Q: What does PBEsol ΔSCF on r2SCAN+rVV10 geometries give for a C atom (in C12H31N4W; bonded to 3 H and C; one of 6 alike) of reacted W(NtBu)2(NMe2)2 (turned into C12H31N4W (with H from the slab, on O)) on (0001) face of low quartz (α-SiO2), terminated by geminal silanols at 9.7 per nm² (surface concentration Γ = 0.70 nm⁻²) (remark: its lab check passed, but had no case like this; other products may be lower)?
A: The EB(C 1s) (adsorbate-free surface E_vac = 0, calibrated to one experimental line) is 290.02 eV.